Calculated properties

At the r²SCAN+rVV10 level, Cs2Co2O5 in Cccm shows a magnetic moment per atom of 0.00 Bohr magnetons per atom.
According to HSE06, K2TiWO6 in P4mm has a magnetic moment per atom of 0.00 Bohr magnetons per atom.